First-principles data

C18H10Cl2O2S2 (P-1) by r²SCAN+D3(BJ) (remark: doubtful) -> mean electron mass 5.51 electron masses
AuPF6 (Fm-3m), on the lattice of AuAsF6 by DFT-LDA -> theoretical band gap 1.30 eV
CdSn2Zn3O6 (cadmium tin zinc oxide) (P4mm) by r²SCAN+rVV10 -> volume 14.9 Å³ per atom
Hf3GeO (Cmcm) by r²SCAN -> longest distance from Ge to its first shell of neighbours 2.807 Å